formula	symmetry	functional	spectral reflectance R(λ) at 450 nm [%]	spectral reflectance R(λ) at 550 nm [%]	spectral reflectance R(λ) at 633 nm [%]	spectral reflectance R(λ) at 650 nm [%]
tetragonal La2Pd4Pt2P	I4/mmm, tetragonal	DFT-r2SCAN	44	41	44	45
rhombohedral Ti2Ni3Zn2	R-3m, rhombohedral	DFT-r2SCAN	48	47	50	52
rhombohedral InSb2Se	R3m, rhombohedral	r2SCAN+rVV10	52	54	51	50
hexagonal SrScZn4	P6/mmm, hexagonal	DFT-r2SCAN	46	46	58	60